Simulation summary

At the rev-vdW-DF2 level, NO adsorbed on bare Pd(111) (coverage 0.95 per nm², intact) shows a shortest bond from adsorbate N to surface Pd of 2.02 angstrom.